Calculated properties

TaVN₂ in #187 was studied in DFT-PBE, where its modulus of rigidity (Hill average) equals 236.7 GPa, its isotropic Young's modulus in the Voigt–Reuss–Hill (VRH) scheme equals 571.0 GPa, its elastic stiffness c11 equals 604.3 GPa, its elastic stiffness c12 equals 182.2 GPa, its elastic stiffness c13 equals 131.5 GPa and its elastic stiffness c33 equals 832.3 GPa.
Within MACE-MPA-0 (machine-learned potential), Co3Ag in I4/mmm is found to have a modulus of rigidity (Hill average) of 55.59 GPa, an isotropic Young's modulus in the Voigt–Reuss–Hill (VRH) scheme of 150.0 GPa, an elastic stiffness c11 of 197.3 GPa, an elastic stiffness c12 of 159.5 GPa, an elastic stiffness c13 of 137.7 GPa and an elastic stiffness c33 of 228.8 GPa.
Mg3ZnO4 in Pm-3m was studied in DFT-r2SCAN, where its modulus of rigidity (Hill average) equals 118.5 GPa, its isotropic Young's modulus in the Voigt–Reuss–Hill (VRH) scheme equals 289.4 GPa, its mixing enthalpy with respect to Fm3̄m MgO and Fm3̄m ZnO equals -3.315 meV/atom, its Voigt-Reuss-Hill Poisson ratio ν_VRH equals 0.221, its polycrystalline longitudinal elastic wave velocity vl equals 8.614 km s⁻¹ and its aggregate shear-wave velocity VS equals 5.154 km s⁻¹.
W4MoN5 in Amm2 was studied in PET-OMAD-S (machine-learned potential), where its modulus of rigidity (Hill average) equals 116.5 GPa and its isotropic Young's modulus in the Voigt–Reuss–Hill (VRH) scheme equals 314.7 GPa.